Germanium substituting for vanadium (Ge$_\text{V}$) in CsVCl$_6$ in F$\bar{4}$3m, #216 (1 in every 4 substituted) was studied in SCAN, where its M$_{tot}$ per cell equals 0.999 Bohr magnetons and its largest on-site spin moment equals 0.110 Bohr magnetons.
Within DFT-PBEsol, a (10$\bar{1}$0) slab of HfAgZn (slab thickness of about 13 Å, surface indexed in the ordered cell) is found to have a computed band gap E$_g$ of 0.00 eV.
Within HISS, Pd$_5$Zn$_6$ (0 1 0) in C2/m, #12 (12.8 Å thick layer) is found to have a computed band gap E$_g$ of 0.00 eV.
Pd$_3$CuZn (0 0 1) in Cmcm, #63 (6.1 Å thick layer) was studied in DFT-PBEsol, where its WF equals 5.06 eV.